Calculated properties

Within PBEsol, CaI2 in Pnnm (+1.6% uniaxial strain along [010]) (remark: without LO-TO splitting) is found to have a highest phonon wavenumber at q = 0 (without LO–TO splitting) of 192 cm-1. cubic PbTiO3 in Pm-3m was studied in LAK (remark: without LO-TO splitting), where its highest phonon wavenumber at q = 0 (without LO–TO splitting) equals 491 cm-1. Experimentally, PbTiO3 (tetragonal, P4mm) has a highest zone-centre phonon of 794 cm⁻¹ (single crystal, A1(LO3) mode, Raman). Mn₂PtNi₅ in P4/mmm was studied in SevenNet-l3i5 (machine-learned potential) (remark: without LO-TO splitting), where its highest phonon wavenumber at q = 0 (without LO–TO splitting) equals 253 cm-1. WO3 in Pm-3m (-3% uniaxial strain along [110]) was studied in PBE (remark: without LO-TO splitting), where its highest phonon wavenumber at q = 0 (without LO–TO splitting) equals 619 cm-1.